Calculated properties

1. Al on Ga's site with added F near the interface of amorphous HfO2 on amorphous InGaZnO4, 1.0 Å into the amorphous InGaZnO4 from interface 1: HSE06 hybrid DFT (remark: one site in one model; not checked against measurements) Eb (positive if bound) vs. interstitial F 5.0 Å into amorphous InGaZnO4, EF at the conduction band minimum of amorphous InGaZnO4 -0.37 eV